Crystal & Symmetry & System & Theory & Formation energy from competing phases (BEEF-vdW) [meV/atom] \\
\hline
rhombohedral Ti$_4$NbC$_3$N$_2$ & R$\bar{3}$m & compare: mixture & BEEF-vdW against the same mixture relaxed again & 10 \\